Simulation summary

GGA-PBEsol run on ZnO (No. 156), Ga dopant on a Zn site (GaZn) (site 6 of 6), 1 in 18 finished: substitution energy = -0.3 eV
GGA-PBEsol run on ScNiPt₃Au (No. 160) finished: atomic volume = 16 Å³/atom
r²SCAN+D3(BJ) run on TaMo₃Se₈ (No. 44), Sc dopant on a Mo site (ScMo) (site 2 of 2), 1 in 6 finished: mean density of states in a window of roughly ±0.4 eV centred on E_F = 0.540 states/eV per atom
PET-OMat-S (machine-learned potential) run on Ta₃TiCu₆Ga₂ (No. 8) finished: atomic volume = 15 Å³/atom
SevenNet-l3i5 (machine-learned potential) run on ordered Zr₀.₇₅Ti₀.₂₅SSe, 2D sheet (remark: doubtful: the cell and its end members may not have kept one structure) finished: E_mix (reference: TiSSe and ZrSSe sheets of the same type) = 16.12 meV per atom
BLYP run on CrVO4-type TlPO₄, Cd dopant on a Tl site (CdTl), 1 in 6 finished: calculated max. energy gap near E_F = 1.011 eV, calculated gap between the highest occupied and lowest unoccupied levels = 0.000 eV
AM05 run on WPt₆Ag (No. 123), Mg dopant on an Ag site (MgAg), 1 in 4 (remark: doubtful: it includes the strain energy of another functional's geometry) finished: substitution energy = -2.2 eV
HSE06 run on ordered MoTe₁.₅Se₀.₅, 2D sheet (remark: doubtful) finished: electron affinity = 3.5 eV
WC run on ordered PbS₀.₇₅Se₀.₂₅ (No. 59), (100) surface, 8.4 Å film finished: calculated smallest direct gap = 1.338 eV
GGA-PBEsol run on Na₂MgZrSe₄ (No. 10) (remark: doubtful) finished: m_e* = 0.42 m_e
r²SCAN run on ScZrRuIr (No. 216), (110) surface, 4.5 Å film finished: mean nearest-neighbour distance = 2.636 Å, film thickness measured between the outermost atomic centers = 2.454 Å, shortest interatomic distance = 2.603 Å
HSE06 run on Ti₂Co₂Pd (No. 127), (100) surface, 10.1 Å film finished: calculated bandgap = 0.0 eV
r²SCAN run on Pb₃Hg₃SeTe₂S₃ (No. 8) finished: mean separation ⟨d⟩ between tellurium and its 3 closest neighbors = 2.936 Å, mean separation ⟨d⟩ between sulfur and its 3 closest neighbors = 2.664 Å
GGA-PBEsol run on Fe4Pd3Ni (C2/m) finished: magnetic moment per atom = 1.6 Bohr magnetons per atom
LDA run on Pb₂CdSn₂S₅ (No. 166), (112̄0) surface, 8.1 Å film finished: calculated smallest direct gap = 1.148 eV
optPBE-vdW run on Y₈Si₃Te₃Se (No. 166) finished: mean density of states in a window of roughly ±0.4 eV centred on E_F = 0.406 states/eV per atom
rMS-RPBEl run on BaRhIrSn₂ (No. 119), (100) surface, 8.9 Å film (remark: doubtful: it includes the strain energy of another functional's geometry) finished: surface energy γ = 0.9 J m⁻²
N12-SX run on Sr₃CoC₃N₃ (No. 176), (0001) surface, 8.0 Å film finished: calculated smallest direct gap = 1.013 eV
PET-OMat-S (machine-learned potential) run on AgAlS₂ (No. 33) finished: E_f = -0.8 eV/atom
HSE06 run on Y4PtZn2Al (R-3m) finished: mean density of states in a window of roughly ±0.4 eV centred on E_F = 0.433 states/eV per atom
GGA-PBEsol run on Ba₄SrIn₆ (No. 187), neutral missing In atom (VIn) (5-fold site), 33-atom cell finished: mean density of states in a window of roughly ±0.4 eV centred on E_F = 0.661 states/eV per atom
AM05 run on CaYAgS₃ (No. 12), Bi dopant on a S site (BiS) (next to 4 Ag and 2 Y), 1 in 18 finished: calculated max. energy gap near E_F = 0.322 eV, calculated gap between the highest occupied and lowest unoccupied levels = 0.000 eV
rMS-RPBEl run on Nb2Mo3 (R-3m), (10-11) surface, 11.2 Å film (remark: doubtful: it includes the strain energy of another functional's geometry) finished: surface energy γ = 3.1 J m⁻²
PET-OMat-S (machine-learned potential) run on Ti₂Rh (No. 139) finished: atomic volume = 15 Å³/atom